- Zr₂GeC MAX phase, (0001) plane strained biaxially by +2.25%: DFT (LDA) computed band gap 0.00 eV